According to HISS, C15 LuRh2 (Fd-3m, no. 227) has a density of electronic states g(E) within roughly 0.4 eV on either side of the Fermi level of 0.504 states/eV per atom. According to DFT-PBEsol, WCo3(100) (Pmmn, no. 59) (8.1 Å film) has a net spin moment of 0.43 μB/atom. According to DFT-PBEsol, Ag2CdSiS3Se (Cm, no. 8) has an atomic volume of 22.3 A^3/atom. According to PET-OMat-S (machine-learned potential), Ta3VCr2Co2 (I4mm, no. 107) has an atomic volume of 14.0 A^3/atom.